[PET-MAD-S 1.6 (machine-learned potential)] WTa (R3): mixing energy relative to Ta and W in the Pm-3n structure = -27.80 meV per atom